DFT-PBEsol predicts that the band of the antisymmetric N-C stretch of CH3 bonded to N (mixed with the rock of CH3 bonded to N; bend of OH bonded to Si; the lower in wavenumber of 2 such; one mode per cell) at the reacting site after the step O-H* + HfCp(NMe2)3 → O-Hf(C5H5)(NMe2)2* + HNMe2 on α-cristobalite SiO$_2$(101) with a single-silanol density of 4.9 nm⁻² (cell area 1.6 nm²) (remark: not checked against measurements; the product may have lower forms; rough, from few k-points) has an infrared band strength per cell, summed over the two in-plane axes of 21 km/mol.
r2SCAN+rVV10 predicts that the band of the Ge-B stretch of BH2 bonded to Ge and Si (mixed with the Si-B stretch of BH2 bonded to Ge and Si; motion of the slab's own bonds; one mode per cell) at the reacting site after the step B2H6(g) → BH3* + BH3(g) (at the two atoms of one dimer (bare Si and bare Ge)) on Si(001)-2×1 with adsorbed H on all spectator sites (cell area 2.4 nm²) (remark: not checked against measurements; this method's intensities are noisy on Si and Ge, and weak ones by twofold or more; the product may have lower forms) has an IR intensity per cell from the dynamic dipole normal to the surface of 0.3 km/mol.
DFT-PBEsol predicts that the band of the umbrella of CH3 bonded to Si (one mode per cell) at the reacting site after the step N-H* + SiMe2(NMe2)2 → N-SiMe(NMe2)2* + CH4 on β-phase Si$_3$N$_4$ (0001) surface with areal densities of 6.0 NH$_2$/nm² and 6.0 NH/nm² (cell area 1.5 nm²) (remark: not checked against measurements; the product may have lower forms) has an IR intensity per cell from the dynamic dipole normal to the surface of 4.9 km/mol.
DFT-PBEsol predicts that the band of the antisymmetric Hf-O stretch of O bonded to three Hf (mixed with the skeletal bend at Hf bonded to Cl and six O; one mode per cell) at the reacting site after the step O-H* + HfCl4 → O-HfCl3* + HCl on hydroxylated m-HfO$_2$($\bar{1}$11) with 2.3 terminal and 2.3 bridging OH groups per nm² (cell area 1.3 nm²) (remark: not checked against measurements; the product may have lower forms; rough, from few k-points) has an infrared band strength per cell, summed over the two in-plane axes of 350 km/mol.